1. BF4NO2 [P2_1/c]: r2SCAN+rVV10 shifted to the HSE06 gap refractive index at long wavelengths 1.46, electronic permittivity 2.14, refractive index at 589 nm 1.47, birefringence at long wavelengths 0.281, birefringence at 589 nm 0.293, Abbe number 60
2. CoS2 [Pnma]: r2SCAN shifted to the HSE06 gap refractive index at long wavelengths 4.13, electronic permittivity 17.1, refractive index at 589 nm 4.63, birefringence at long wavelengths 0.388, birefringence at 589 nm 0.801, onset of direct absorption at 1 per μm 1.22 eV; vs experiment: CoS2 (pyrite type, Pa-3): refractive index 2.5 (at 496 nm)
3. Cl6Li2Te [P-31m]: r2SCAN shifted to the HSE06 gap + spin-orbit coupling refractive index at long wavelengths 2.12, electronic permittivity 4.50, refractive index at 589 nm 2.26, birefringence at long wavelengths 0.065, birefringence at 589 nm 0.067, Abbe number 9.5
4. hexagonal perovskite RbMgH3 [P63/mmc]: r2SCAN shifted to the HSE06 gap refractive index at long wavelengths 1.79, electronic permittivity 3.19, refractive index at 589 nm 1.83, birefringence at long wavelengths 0.002, birefringence at 589 nm 0.003, Abbe number 25
5. BaFr2O6P2 [R-3m]: r2SCAN shifted to the HSE06 gap refractive index at long wavelengths 1.73, electronic permittivity 2.99, refractive index at 589 nm 1.75, birefringence at long wavelengths 0.005, birefringence at 589 nm 0.004, Abbe number 54
6. Cs2Sc2Se6Zr [C2/m]: r2SCAN+rVV10 shifted to the HSE06 gap refractive index at long wavelengths 2.48, electronic permittivity 6.15, refractive index at 589 nm 2.80, birefringence at long wavelengths 0.232, birefringence at 589 nm 0.442, onset of direct absorption at 1 per μm 2.56 eV
7. 6H-Ba3Cr2MoO9: r2SCAN+U shifted to the HSE06 gap refractive index at long wavelengths 2.37, electronic permittivity 5.64, refractive index at 589 nm 2.60, birefringence at long wavelengths 0.053, birefringence at 589 nm 0.099, onset of direct absorption at 1 per μm 2.61 eV
8. P2Se6Sr2 [P2_1/c]: r2SCAN+rVV10 shifted to the HSE06 gap refractive index at long wavelengths 2.45, electronic permittivity 6.01, refractive index at 589 nm 2.60, birefringence at long wavelengths 0.088, birefringence at 589 nm 0.098, Abbe number 12
9. Br3CaK [Cmcm]: r2SCAN+rVV10 shifted to the HSE06 gap refractive index at long wavelengths 1.74, electronic permittivity 3.04, refractive index at 589 nm 1.77, birefringence at long wavelengths 0.008, birefringence at 589 nm 0.009, Abbe number 36
10. K2NaPuCl6 [P21/c]: r2SCAN+rVV10 shifted to the HSE06 gap refractive index at long wavelengths 1.61, electronic permittivity 2.58, refractive index at 589 nm 1.62, birefringence at long wavelengths 0.003, birefringence at 589 nm 0.004, Abbe number 56
11. GeS4Sn2 [P2_1/c]: r2SCAN+rVV10 shifted to the HSE06 gap refractive index at long wavelengths 2.79, electronic permittivity 7.78, refractive index at 589 nm 3.08, birefringence at long wavelengths 0.085, birefringence at 589 nm 0.114, onset of direct absorption at 1 per μm 2.54 eV
12. B2K2O6Sn [R-3m]: r2SCAN shifted to the HSE06 gap refractive index at long wavelengths 1.65, electronic permittivity 2.74, refractive index at 589 nm 1.67, birefringence at long wavelengths 0.056, birefringence at 589 nm 0.060, Abbe number 63